crystal; space group; case; experiment; functional; remark; result
B1 zinc oxide (001); -; t_film = 6.5 Å; bulk ZnO (hexagonal, P63mc): band gap 3.3 eV; HSE06@PBE; -; theoretical smallest direct gap 3.483 eV
orthorhombic Ge2TaTi (010); Amm2; t_film = 4.5 Å; -; DFT (LDA); -; WF 3.84 eV
trigonal zirconium diselenide; P-3m1; -; -; PET-OMat-S+D3(BJ) (machine-learned potential); -; "elastic constant C44 19.31 GPa; VRH Poisson's ratio 0.212"
Ti3Se2O4; C2; neutral O interstitial, 27-atom cell, from the pure elements; -; revPBE; doubtful: it includes the strain energy of another functional's geometry; E_f -2.70 eV
rutile rhodium dioxide (110); -; t_film = 12.7 Å; -; r2SCAN+rVV10; doubtful: it includes the strain energy of another functional's geometry; surface formation energy 1.74 J/m2
orthorhombic tungsten tetraboride; Immm; with +1.5% equibiaxial strain applied parallel to (001); -; DFT-PBE; -; density of states within about 0.4 eV of the Fermi energy 0.105 states/eV per atom
body-centered tetragonal indium (110); -; t_film = 14.6 Å; -; DFT (LDA); -; density of states within about 0.2 eV of the Fermi energy 0.405 states/eV per atom
tetragonal Ru2VY (110); P4/mmm; t_film = 6.5 Å; -; DFT-PBE; doubtful: it includes the strain energy of another functional's geometry; surface formation energy 1.50 J/m2
tetragonal GaZr2 (101); I4/mcm; t_film = 8.4 Å; -; DFT-PBEsol; -; WF 3.66 eV
zinc-blende aluminum arsenide (110); -; t_film = 12.2 Å; bulk AlAs (F-43m): band gap 2.17 eV (indirect, approximate); vdW-DF-C09; -; theoretical band gap Eg 1.05 eV
tetragonal Cd2CuGaS4; I-42m; Mg_Cu center, 1 out of 5; -; r2SCAN+SOC; doubtful: it includes the strain energy of another functional's geometry; substitution energy E_sub -0.97 eV
CdCl2-type NiCl2; R-3m; Se substituting for Cl, under -2% of biaxial strain in the (0001) plane, 12.5% Se; -; optB88-vdW; -; theoretical energy separation between the highest filled and lowest empty states 0.000 eV